DFT results

monoclinic Sc6TeSe5 in C2/m, No. 12 by r²SCAN -> free-carrier plasma frequency 3.45 eV, RMS Fermi velocity 4.07 ×10⁵ m/s, ρλ 18.1 ×10⁻¹⁶ Ω m², ωp,min 2.66 eV, highest plasma frequency ωp in any direction 3.80 eV, resistivity scaling figure of merit ρλ for the best axis 15.2 ×10⁻¹⁶ Ω m²
cubic Au2LaCa in Fm-3m, No. 225 by r²SCAN -> free-carrier plasma frequency 5.17 eV, RMS Fermi velocity 6.15 ×10⁵ m/s, ρλ 11.7 ×10⁻¹⁶ Ω m²
orthorhombic N2H8MoS4 in Pnma, No. 62 by r²SCAN+rVV10 shifted to the HSE06 gap -> long-wavelength index of refraction 2.34, high-frequency dielectric constant ε∞ 5.49, refractive index at a wavelength of 589 nm 2.66, static electronic birefringence 0.067, birefringence at 589 nm 0.129, energy at which direct absorption first reaches 1 per micrometre 2.48 eV
monoclinic Sc4PI5 in C2/m, No. 12 by r²SCAN+rVV10 -> nearest-neighbour Sc–P distance 2.46 Å, nearest-neighbour Sc–I distance 2.90 Å